Computed values

Compound; Symmetry; System; Theory; Result; observed
orthorhombic BiCoO3; Pnma; -; r2SCAN meta-GGA; highest spin magnetic moment among all atomic sites 2.880 μ_B; BiCoO3 (tetragonal, P4mm): ordered moment 2.93 μB (for Co, 300 K)
monoclinic Cu2ScAlO4; C2/m; -; DFT (PBEsol); atomic volume 11 A^3/atom; -
orthorhombic PdNi3; Pmmm; -; TPSS; "mean density of states in a window of roughly ±0.2 eV centred on EF 1.476 states/eV per atom; average band velocity magnitude at EF 2.391 10⁵ m/s; DOS spin polarization near EF -78.26 %; highest spin magnetic moment among all atomic sites 0.717 μ_B"; -
orthorhombic MnFe2Co2Ni7; Amm2; -3.6% biaxial strain in the (001) plane; DFT (PBEsol); "mean density of states in a window of roughly ±0.4 eV centred on EF 0.951 states/eV per atom; DOS spin polarization near EF -20.64 %; highest spin magnetic moment among all atomic sites 2.852 μ_B; E(ε) − E(0) 43.52 meV per atom; average in-plane stress (tensile positive) -18.73 GPa"; -